compound  case  functional  remark  mole fraction (at the temperature where the vapor pressure is 1 Torr)
gaseous Sn2C6H20O2 in the saturated vapor over solid Sn(Me)3(OH)  chain structure, space group P21, an ordered model of a disordered crystal  r²SCAN+rVV10//rev-vdW-DF2  the same calculation in rev-vdW-DF2 missed its lab check on differences between like compounds; melting and decomposition are ignored  4.1e-07
gaseous TaBr5 in the saturated vapor over solid Ta2Br10  molecular solid crystallizing in C2/m, primitive cell containing 3 formula units  r²SCAN-D4//rev-vdW-DF2  the same calculation in rev-vdW-DF2 missed its lab check on differences between like compounds; melting and decomposition are ignored  1
gaseous TiC10H27N3Si in the saturated vapor over solid Ti2(C6H15NSi)2(NMe2)4 (C6H15NSi has SMILES CC[Si]([N-2])(CC)CC)  molecular solid crystallizing in P21/c, primitive cell containing 2 formula units  r²SCAN-D4//rev-vdW-DF2  the same calculation in rev-vdW-DF2 missed its lab check on differences between like compounds; melting and decomposition are ignored; this method overstates metal-organics' vapor pressures, on average over tenfold  2.7e-17
gaseous WBr4S in the saturated vapor over solid W2Br8S2  molecular solid crystallizing in P21/c, primitive cell containing 2 formula units  rev-vdW-DF2  this method missed its lab check on differences between like compounds; melting and decomposition are ignored; the crystal's vibrations may need more k-points; this functional's sublimation energies depend on the pseudopotentials  1
gaseous TaI5 in the saturated vapor over solid Ta2I10  hypothetical molecular crystal isostructural with the Nb analogue, space group P-1, 1 f.u. per primitive cell  rev-vdW-DF2  this method missed its lab check on differences between like compounds; melting and decomposition are ignored; the crystal's vibrations may need more k-points; this functional's sublimation energies depend on the pseudopotentials  1
gaseous Nb4F20 in the saturated vapor over solid Nb4F20  molecular crystal, space group C2/m, 1 formula unit per primitive cell  rev-vdW-DF2  this method missed its lab check on differences between like compounds; melting and decomposition are ignored; this functional's sublimation energies depend on the pseudopotentials  0.82
gaseous Mo2(O2CCF3)4 in the saturated vapor over solid Mo2(O2CCF3)4  molecular crystal, SG P-1, 1 f.u./primitive cell  PBE0-D4//rev-vdW-DF2  the same calculation in rev-vdW-DF2 missed its lab check on differences between like compounds; melting and decomposition are ignored; this method overstates metal-organics' vapor pressures, on average over tenfold; a very soft mode may overstate the entropy and pressure  1
gaseous ZrC20H40O5 in the saturated vapor over solid Zr2(thd)2(OiPr)6  molecular crystal, space group P-1, 1 formula unit per primitive cell, an ordered model of a disordered crystal  r²SCAN+rVV10//rev-vdW-DF2  the same calculation in rev-vdW-DF2 missed its lab check on differences between like compounds; melting and decomposition are ignored; a very soft mode may overstate the entropy and pressure  0.76
gaseous Ta2(OiPr)8(OMe)2 in the saturated vapor over solid Ta2(OiPr)8(OMe)2  molecular crystal, SG P-1, 1 f.u./primitive cell  r²SCAN-D4//rev-vdW-DF2  the same calculation in rev-vdW-DF2 missed its lab check on differences between like compounds; melting and decomposition are ignored; this method overstates metal-organics' vapor pressures, on average over tenfold; a very soft mode may overstate the entropy and pressure  0.54
gaseous Hf2(NMe2)8 in the saturated vapor over solid Hf2(NMe2)8  molecular solid crystallizing in C2/c, primitive cell containing 2 formula units  r²SCAN+rVV10//rev-vdW-DF2  the same calculation in rev-vdW-DF2 missed its lab check on differences between like compounds; melting and decomposition are ignored; a very soft mode may overstate the entropy and pressure  2.3e-10
gaseous Al2C12H38N4 in the saturated vapor over solid Al(tmeda)H3  chain polymer in P21/c, Z(primitive) = 4  PBE0-D4//rev-vdW-DF2  the same calculation in rev-vdW-DF2 missed its lab check on differences between like compounds; melting and decomposition are ignored; this method overstates metal-organics' vapor pressures, on average over tenfold  4.8e-05
gaseous Mo4F20 in the saturated vapor over solid Mo4F20  molecular crystal, SG C2/m, 1 f.u./primitive cell  r²SCAN+rVV10//rev-vdW-DF2  the same calculation in rev-vdW-DF2 missed its lab check on differences between like compounds; melting and decomposition are ignored; the crystal's vibrations may need more k-points; a very soft mode may overstate the entropy and pressure  1
gaseous GaC6H16N in the saturated vapor over solid Ga2(NiPr2)2H4  molecular solid, C2/c, 2 f.u. per primitive cell, assumed isostructural with the aluminum analogue  rev-vdW-DF2  this method missed its lab check on differences between like compounds; melting and decomposition are ignored; this method overstates metal-organics' vapor pressures, on average over tenfold; a very soft mode may overstate the entropy and pressure; this functional's sublimation energies depend on the pseudopotentials  0.44
gaseous AlCl3 in the saturated vapor over solid AlCl3  layer lattice, sp. gr. C2/m, primitive-cell Z = 2  r²SCAN-D4//rev-vdW-DF2  the same calculation in rev-vdW-DF2 missed its lab check on differences between like compounds; melting and decomposition are ignored  0.00011
gaseous CuC5F6HN2 in the saturated vapor over solid Cu3(C5HF6N2)3 (C5HF6N2 has SMILES FC(F)(F)c1cc(C(F)(F)F)[n-]n1)  molecular solid crystallizing in P-1, primitive cell containing 2 formula units  rev-vdW-DF2  this method missed its lab check on differences between like compounds; melting and decomposition are ignored; this method overstates metal-organics' vapor pressures, on average over tenfold; a very soft mode may overstate the entropy and pressure; this functional's sublimation energies depend on the pseudopotentials  9.3e-21
gaseous Nb2Cl10 in the saturated vapor over solid Nb2Cl10  molecular crystal, space group P21/c, 2 formula units per primitive cell  r²SCAN-D4//rev-vdW-DF2  the same calculation in rev-vdW-DF2 missed its lab check on differences between like compounds; melting and decomposition are ignored  0.00013
gaseous InC9H23N2O in the saturated vapor over solid In2(C7H17N2O)2(Me)4 (C7H17N2O has SMILES CN(C)CC([O-])CN(C)C)  molecular crystal, space group P-1, 1 formula unit per primitive cell, an ordered model of a disordered crystal  r²SCAN-D4//rev-vdW-DF2  the same calculation in rev-vdW-DF2 missed its lab check on differences between like compounds; melting and decomposition are ignored; this method overstates metal-organics' vapor pressures, on average over tenfold; a very soft mode may overstate the entropy and pressure  0.0013
gaseous GaC6H16NO in the saturated vapor over solid Ga2(dmae)2(Me)4  molecular crystal, space group Pna21, hypothetical packing copied from the In analogue  PBE0-D4//rev-vdW-DF2  the same calculation in rev-vdW-DF2 missed its lab check on differences between like compounds; melting and decomposition are ignored; this method overstates metal-organics' vapor pressures, on average over tenfold  0.027
gaseous GaI3 in the saturated vapor over solid Ga2I6  molecular solid crystallizing in P21/c, primitive cell containing 2 formula units  r²SCAN+rVV10//rev-vdW-DF2  the same calculation in rev-vdW-DF2 missed its lab check on differences between like compounds; melting and decomposition are ignored  0.77
gaseous CuC10H19N2 in the saturated vapor over solid Cu2(C10H19N2)2 (C10H19N2 has SMILES CC(C)(C)N=C1CCC(C)(C)[N-]1)  molecular solid crystallizing in P21/c, primitive cell containing 2 formula units  r²SCAN-D4//rev-vdW-DF2  the same calculation in rev-vdW-DF2 missed its lab check on differences between like compounds; melting and decomposition are ignored; this method overstates metal-organics' vapor pressures, on average over tenfold; a very soft mode may overstate the entropy and pressure  2e-20
gaseous Ta2Cl10 in the saturated vapor over solid Ta2Cl10  molecular solid crystallizing in C2/m, primitive cell containing 3 formula units  PBE0-D4//rev-vdW-DF2  the same calculation in rev-vdW-DF2 missed its lab check on differences between like compounds; melting and decomposition are ignored  0.00016
gaseous La2(C4H14NSi2)6 in the saturated vapor over solid La2(C4H14NSi2)6 (C4H14NSi2 has SMILES C[SiH](C)[N-][SiH](C)C)  molecular solid crystallizing in P-1, primitive cell containing 2 formula units  PBE0-D4//rev-vdW-DF2  the same calculation in rev-vdW-DF2 missed its lab check on differences between like compounds; melting and decomposition are ignored; this method overstates metal-organics' vapor pressures, on average over tenfold  0.00042
gaseous Zr2(C8H13O3)2(OiPr)6 in the saturated vapor over solid Zr2(C8H13O3)2(OiPr)6 (C8H13O3 has SMILES CC([O-])=CC(=O)OC(C)(C)C)  molecular crystal, space group P-1, 2 formula units per primitive cell  r²SCAN-D4//rev-vdW-DF2  the same calculation in rev-vdW-DF2 missed its lab check on differences between like compounds; melting and decomposition are ignored; this method overstates metal-organics' vapor pressures, on average over tenfold; a very soft mode may overstate the entropy and pressure  0.91
gaseous RhF5 in the saturated vapor over solid Rh4F20  molecular solid crystallizing in P21/c, primitive cell containing 2 formula units  rev-vdW-DF2  this method missed its lab check on differences between like compounds; melting and decomposition are ignored; the crystal's vibrations may need more k-points; a free molecule has an imaginary mode; a free molecule's electronic state is unsure; this functional's sublimation energies depend on the pseudopotentials  8.8e-08
gaseous Al2(NiPr2)2H4 in the saturated vapor over solid Al2(NiPr2)2H4  molecular solid crystallizing in C2/c, primitive cell containing 2 formula units  rev-vdW-DF2  this method missed its lab check on differences between like compounds; melting and decomposition are ignored; this method overstates metal-organics' vapor pressures, on average over tenfold; a very soft mode may overstate the entropy and pressure; this functional's sublimation energies depend on the pseudopotentials  1
gaseous ZnC12H24N2S4 in the saturated vapor over solid Zn2(C6H12NS2)4 (C6H12NS2 has SMILES CCN(C(=S)[S-])C(C)C)  molecular solid crystallizing in P21/c, primitive cell containing 2 formula units  r²SCAN-D4//rev-vdW-DF2  the same calculation in rev-vdW-DF2 missed its lab check on differences between like compounds; melting and decomposition are ignored; this method overstates metal-organics' vapor pressures, on average over tenfold  1
gaseous In2Br6 in the saturated vapor over solid InBr3  layered structure, space group C2/m, 2 formula units per primitive cell  r²SCAN+rVV10//rev-vdW-DF2  the same calculation in rev-vdW-DF2 missed its lab check on differences between like compounds; melting and decomposition are ignored; the volume may be wrong, to judge by measurements  0.49
gaseous Be2B4H16 in the saturated vapor over solid Be(BH4)2  chain structure, space group I41cd, 8 formula units per primitive cell  rev-vdW-DF2  this method missed its lab check on differences between like compounds; melting and decomposition are ignored; this functional's sublimation energies depend on the pseudopotentials  2.9e-05
gaseous Nb4Cl16F4 in the saturated vapor over solid Nb4Cl16F4  molecular crystal, SG P-1, 1 f.u./primitive cell  rev-vdW-DF2  this method missed its lab check on differences between like compounds; melting and decomposition are ignored; this functional's sublimation energies depend on the pseudopotentials  2e-08
gaseous Al2(dmae)2Cl4 in the saturated vapor over solid Al2(dmae)2Cl4  molecular solid, P21/c, 2 f.u. per primitive cell, assumed isostructural with the gallium analogue  PBE0-D4//rev-vdW-DF2  the same calculation in rev-vdW-DF2 missed its lab check on differences between like compounds; melting and decomposition are ignored; this method overstates metal-organics' vapor pressures, on average over tenfold  1
gaseous Ga2(dmae)2Cl4 in the saturated vapor over solid Ga2(dmae)2Cl4  molecular solid crystallizing in P21/c, primitive cell containing 2 formula units  PBE0-D4//rev-vdW-DF2  the same calculation in rev-vdW-DF2 missed its lab check on differences between like compounds; melting and decomposition are ignored; this method overstates metal-organics' vapor pressures, on average over tenfold  0.74
gaseous Mo2Cl10 in the saturated vapor over solid Mo2Cl10  orthorhombic molecular crystal, Pnma (No. 62), Z = 4  rev-vdW-DF2  this method missed its lab check on differences between like compounds; melting and decomposition are ignored; the crystal's vibrations may need more k-points; the crystal's electronic state is unsure; this functional's sublimation energies depend on the pseudopotentials  1.9e-05